Simulation summary

Calculations on Rh₂YZn₄ (space group P4₂/mnm) with HSE yield a density of states N(E) averaged over approximately E_F ± 0.4 eV of 0.350 states/eV per atom.
With r²SCAN, we obtain for a substitutional W impurity at the Ta site (W_Ta) (site 1 of 3) in C₇Hf₂Ta₅ (space group R3̄m) (doped with 5% tungsten) a density of states N(E) averaged over approximately E_F ± 0.4 eV of 0.267 states/eV per atom.
Calculations on a substitutional Au impurity at the Ga site (Au_Ga) (site 1 of 3) in ordered LaIn₀.₅Ga₂Al₁.₅ (space group P4̄m2) (1 of 12 replaced) with r²SCAN yield a density of states N(E) averaged over approximately E_F ± 0.4 eV of 0.372 states/eV per atom.
Calculations on a neutral Ca interstitial (Caᵢ) in Al₂CaPdPt (space group P4/nmm) (cell size N_atoms = 30) with SOGGA yield a density of states N(E) averaged over approximately E_F ± 0.4 eV of 0.451 states/eV per atom.
With GGA-PBEsol, we obtain for a neutral B interstitial defect (Bᵢ) in Bi₃SbTe₄Y₈ (space group R3̄m) (cell size N_atoms = 32) a density of states N(E) averaged over approximately E_F ± 0.4 eV of 0.402 states/eV per atom.
With HSE, we obtain for a substitutional Si impurity at the Ga site (Si_Ga) in GaScTa (space group P4/nmm) (1 of 8 replaced) a density of states N(E) averaged over approximately E_F ± 0.4 eV of 0.392 states/eV per atom.
With vdW-DF-cx, we obtain for AuTi₂V (space group P4₂/mmc) a density of states N(E) averaged over approximately E_F ± 0.4 eV of 1.038 states/eV per atom.
With BEEF-vdW, we obtain for Ag substituting for Pd in HfPd (space group Cmcm) (1 in 12) a density of states N(E) averaged over approximately E_F ± 0.4 eV of 0.805 states/eV per atom.